First-principles data

crystal & symmetry & system & method & remark & result \\
\hline
potassium lithium iridium oxide K3LiIrO4 & C2/c & - & harmonic phonons (r2SCAN, with PBEsol+U's Born charges) & - & r2SCAN frequency of the lowest optical mode at Γ (negative values denote imaginary frequencies) 61 cm⁻¹; maximum Γ-point phonon frequency ω_max (r²SCAN, no non-analytic term correction) 711 cm⁻¹; DFT (r2SCAN) frequency of the lowest-lying period-doubling lattice mode (imaginary taken as negative) 27 cm⁻¹; wavenumber of the largest imaginary mode at the r²SCAN level (written as negative, 0 if absent) 0 cm⁻¹; highest r2SCAN phonon frequency 716 cm⁻¹; r²SCAN mean phonon frequency 285 cm⁻¹ \\
vanadium ruthenium nitride V2RuN & P63/mmc & - & r2SCAN meta-GGA & - & formation enthalpy -0.81 eV/atom \\
orthorhombic calcium ferrate(IV) & - & - & r2SCAN meta-GGA & - & intermediate-to-maximum principal plasma frequency ratio 0.99; solar-weighted absorptance of a planar surface 61 %; light transmittance τv of a layer of thickness 200 nm under daylight illumination 0.00 %; −ε′/ε″ (555 nm) 0.00; R at 555 nm 35 %; reflectivity difference ΔR between polarisations at λ = 555 nm 2 points \\
manganese iron sulfide Mn3FeS6 & R-3 & - & r2SCAN+rVV10 & - & V/N 17.3 A^3/atom \\
tantalum selenide Ta3Se & P4/nmm & (001) surface plane & r2SCAN+rVV10 & - & work function 3.87 eV \\
zinc platinum oxide ZnPtO3 & R-3 & - & derived from AMSET without the carriers' screening of phonons (r2SCAN's bands fitted to HSE06's, with spin-orbit coupling), and from the phonons' Boltzmann equation (r2SCAN+rVV10) & - & figure of merit zT at 600 K and optimal electron doping, with κl scaled from its 300 K value 0.099 \\
Ba3Cu4As4 & C2/m & (41-1) surface & r2SCAN meta-GGA & - & work function 3.33 eV \\
barium lead bismuth oxide Ba4PbBi3O12 & C2/m & - & r2SCAN meta-GGA & - & rms group velocity of electrons at the Fermi energy 6.12 10⁵ m/s \\
holmium orthoferrite perovskite & - & - & r2SCAN+U & without scattering by spins & r2SCAN+U phonon thermal conductivity in the a direction at 300 K from Boltzmann transport theory 5.51 W/m-K; κ_lat,b (300 K, BTE, r²SCAN+U) 5.00 W/m-K; c-axis lattice thermal conductivity at 300 K from the Boltzmann transport equation with r2SCAN+U 5.71 W/m-K; lattice thermal conductivity along the most conductive direction at 300 K (BTE, r2SCAN+U) 5.71 W/m-K; directionally averaged isotopically pure lattice thermal conductivity κ_lat at 300 K from the Boltzmann transport equation with r²SCAN+U 5.42 W/m-K \\
Ruddlesden-Popper Cr2Sr3O7 & - & - & r2SCAN+U & - & formation enthalpy -2.73 eV/atom \\
CdZnSi2P4 & I-4 & - & r2SCAN meta-GGA & - & lattice thermal conductivity along the most conductive direction at 300 K (BTE, r2SCAN) 15.60 W/m-K \\
Rb2S3 (rubidium trisulfide) & Cmc21 & - & r2SCAN+rVV10 & - & maximum electromechanical coupling coefficient k_t² 0.2 %; maximum longitudinal piezoelectric strain coefficient 4.4 pC/N; maximum longitudinal piezoelectric stress coefficient 0.06 C/m2; maximum effective transverse piezoelectric coefficient e31,f 0.20 C/m2; maximum longitudinal piezoelectric voltage coefficient 87.6 mV m/N; highest thin-film figure of merit for energy harvesting (e31,f²/ε) 0.8 GPa \\